{"formula": "TbYSb2", "sg": "No. 123", "case": "temperature: 1200", "xc": "PET-OMat", "difference between the largest and the smallest expansion along the cell's axes, from 300 K to 1200 K, in dynamics under a universal potential [10⁻⁶/K]": 0.1}